First-principles data

Crystal  Symmetry  Functional  Position of the reflectivity dip [nm]  dip reflectance [%]
Ca2Cu4GeSi3  P-4m2  r2SCAN  460  33
MgTi2Ni3 intermetallic  P4/mmm  r2SCAN  590  41